DFT results

PrNa₂AsSeS₃ (#4) by at 0 K, r2SCAN+rVV10 → maximum clamped Pockels coefficient r^S 10.25 pm/V, maximum n³r (clamped) 159.9 pm/V, maximum clamped electro-optic figure of merit n³r/ε (ε along the field) 10.80 pm/V
La2AcTaNb2O12 (Cc) by at 0 K, r2SCAN → maximum clamped Pockels coefficient r^S 77.00 pm/V, maximum clamped electro-optic figure of merit n³r 841.0 pm/V, largest clamped electro-optic figure of merit n³r/ε with ε along the field 8.02 pm/V
GaCd₂Ag₂AsSe₆ (#8) by at 0 K, r2SCAN → maximum clamped Pockels coefficient r^S 12.09 pm/V, maximum n³r (clamped) 265.4 pm/V, maximum clamped electro-optic figure of merit n³r/ε (ε along the field) 22.53 pm/V
rhombohedral potassium niobium oxide by at 0 K, r2SCAN → maximum clamped Pockels coefficient r^S 40.33 pm/V, maximum clamped electro-optic figure of merit n³r 425.5 pm/V, largest clamped electro-optic figure of merit n³r/ε with ε along the field 14.57 pm/V
GaScLaN₃ (#9) by at 0 K, r2SCAN → maximum clamped Pockels coefficient r^S 5.50 pm/V, largest clamped electro-optic figure of merit n³r/ε with ε along the field 4.10 pm/V, maximum clamped electro-optic figure of merit n³r 85.9 pm/V
ordered K₀.₅Na₀.₅SbSe₂ (#1) by at 0 K, r2SCAN+rVV10 → maximum clamped Pockels coefficient r^S 29.42 pm/V, maximum n³r (clamped) 653.5 pm/V, maximum clamped electro-optic figure of merit n³r/ε (ε along the field) 49.31 pm/V
MgNaP (#186) by at 0 K, r2SCAN → maximum clamped Pockels coefficient r^S 4.73 pm/V, maximum clamped electro-optic figure of merit n³r 89.8 pm/V, largest clamped electro-optic figure of merit n³r/ε with ε along the field 4.80 pm/V
wurtsalt ZrZnN₂ (#156) by at 0 K, r2SCAN → maximum clamped Pockels coefficient r^S 3.21 pm/V, largest clamped electro-optic figure of merit n³r/ε with ε along the field 2.20 pm/V, maximum clamped electro-optic figure of merit n³r 74.8 pm/V